compound & symmetry & case & method & result \\
\hline
TiV2Tc2 & I4/mmm & (100) surface & r2SCAN & γ_surf 3.24 J m⁻² \\
monoclinic LiCu4Cd6Ga5S16 & P2 & - & r2SCAN & magnetic moment 0.00 Bohr magnetons per atom \\
trigonal K2SbOF5 & P3_1 & - & r²SCAN+rVV10 & B_0 33 GPa \\
trigonal Zr6N & P-31m & - & r2SCAN & magnetic moment 0.00 Bohr magnetons per atom \\
alpha-Cs2MoO4 & Pnma & - & HSE06 & computed band gap E_g 6.18 eV \\
tetragonal TiNiAl5 & P4/mmm & - & r2SCAN & mass density 3.77 g cm⁻³; energy relative to competing phases 34 meV atom⁻¹; atomization energy per atom 4.35 eV/atom; N(E_F) 0.42 per eV per atom \\
orthorhombic inverse perovskite Ca3GeO & Pnma & - & r2SCAN & high-frequency dielectric constant ε_∞ (r2SCAN) 12.95 \\
tetragonal Hf4Ti10N15 & P4/n & (0 0 1) surface & r2SCAN & γ_surf 1.29 J m⁻² \\